Computed values

WSnO₄ (space group P4/mmm, No. 123) was studied in PBE, where its calculated energy band gap equals 0.00 eV. As measured, WSnO4 (β (cubic), P213) has a band gap of 2.7 eV (direct, approximate).
Within PBEsol, Cu₂AlN₂I (space group I-4m2, No. 119) is found to have a calculated energy band gap of 0.00 eV.
Within revPBE, ZrRuPtSi₂ (space group I-4m2, No. 119) is found to have a calculated energy band gap of 0.00 eV.
Within GW (G0W0 from PBE), MoSTe (space group R3m, No. 160) (-3% (0001) biaxial strain) is found to have a calculated energy band gap of 0.79 eV.
Ca₂ZrTiO₆ (space group P4/mmm, No. 123) was studied in PBE+D2, where its calculated energy band gap equals 2.40 eV.
A 2D slab of germanium carbide (uniaxially strained by +1.6% along a shortest lattice vector) was studied in PBE, where its calculated energy band gap equals 2.09 eV.
Within RPBE, gray antimony (Sb) (-1% (0001) biaxial strain) is found to have a calculated energy band gap of 0.00 eV. In experiments on unstrained Sb (amorphous), the band gap is 0.1 eV.
Mo₂NbW₂C₅ (space group R-3m, No. 166) (pressure: 10 GPa) was studied in PBE+rVV10L, where its calculated energy band gap equals 0.00 eV.
AgZn (space group Fd-3m, No. 227) (keeping the AgCd lattice) was studied in r²SCAN, where its calculated energy band gap equals 0.00 eV. In the lab, unstrained AgZn (phase not stated) shows a band gap of 0 eV (metallic, no gap).
Within BLYP, NaLaZr₂O₆ (space group P4/mmm, No. 123) (pressure: 4 GPa) is found to have a calculated energy band gap of 3.21 eV.
Within GW (G0W0 from PBE), SiGe (space group P3m1, No. 156) is found to have a calculated energy band gap of 0.66 eV. In the lab, Si0.5Ge0.5 (alloy, amorphous) shows an optical gap of 1.43 eV (film, hydrogenated a-Si,Ge:H, about 50 at.% Ge, magnetron sputtered, Tauc plot).
Hf₂SnGeO₈ (space group Cmmm, No. 65) (+1% biaxial strain parallel to (001), zero out-of-plane strain) was studied in HSE06@PBE, where its calculated energy band gap equals 3.68 eV.
GeSi₂O₆ (space group C2, No. 5) (-3% uniaxial deformation along [100], cell otherwise fixed) was studied in PBE0@PBE, where its calculated energy band gap equals 7.16 eV.
Within PBE, FeZnSSe (space group Cm, No. 8) (+2.4% (001) biaxial strain) is found to have a calculated energy band gap of 0.00 eV.
Within HSE06, FePS3 (space group C2/m) (remark: not the ground state; doubtful: the step to a band edge, which was taken from another method's bands, may not hold here) is found to have a calculated energy band gap of 2.67 eV.
Within PBE0@PBE, SnMgO₂ (space group P2₁/m, No. 11) is found to have a calculated energy band gap of 3.24 eV.
Within LDA, a sheet of MoSnS4 (on the lattice of VSnS4) is found to have a calculated energy band gap of 0.00 eV.
Within r²SCAN+rVV10, Sr₂ZrSnO₆ (space group C2/m, No. 12) is found to have a calculated energy band gap of 4.40 eV.
Within HSE06, InScAl₂O₆ (space group P2₁/c, No. 14) (+0.5% (001) biaxial strain) is found to have a calculated energy band gap of 3.40 eV.
KNaI₂ (space group R-3m, No. 166) was studied in r²SCAN, where its calculated energy band gap equals 4.45 eV.
Within HSE06@PBE, Zr₃Si₃N₈ (space group R-3m, No. 166) is found to have a calculated energy band gap of 2.35 eV.
Within PBEsol, TaW₂MoP₄ (space group Cm, No. 8) (+1.6% biaxial strain parallel to (001), zero out-of-plane strain) is found to have a calculated energy band gap of 0.00 eV.
Y2MoN2O2 (space group P-6m2) (at 2.5 GPa) was studied in PBE, where its calculated energy band gap equals 0.00 eV.
Pb₂Ge (space group Fm-3m, No. 225) was studied in PBE, where its calculated energy band gap equals 0.00 eV.
In₃P₂As (space group I-4m2, No. 119) was studied in HSE06, where its calculated energy band gap equals 0.83 eV.
Within HSE06@PBE, CdZn₃S₃Se (space group R3m, No. 160) is found to have a calculated energy band gap of 2.57 eV.
NaLiNb2O6 (space group R3) was studied in SCAN, where its calculated energy band gap equals 3.80 eV.
SiSn (space group P3m1, No. 156) (-0.5% (0001) biaxial strain) was studied in r²SCAN, where its calculated energy band gap equals 0.52 eV.
Within WC, Cd2SeTe (space group P-4m2) is found to have a calculated energy band gap of 0.39 eV.
Within PBE, In2PSb (space group R3m) (-1% biaxial strain in the (0001) plane) is found to have a calculated energy band gap of 0.00 eV.
Within PBEsol, MgTiO3 (space group Imma) is found to have a calculated energy band gap of 1.93 eV. Experiment gives MgTiO3 (geikielite, R-3) a band gap of 3.7 eV.
Within PBEsol, rock-salt lanthanum arsenide (-2% (001) biaxial strain) is found to have a calculated energy band gap of 0.00 eV.